Calculated properties

Within r²SCAN+rVV10, MnRuSb2 (P-3m1) is found to have an atomic volume of 19.9 Å^3/atom.
Within DFT-r2SCAN, tetragonal Li$_6$Mn$_2$N$_2$OS (#100) is found to have an atomic volume of 11.0 Å^3/atom.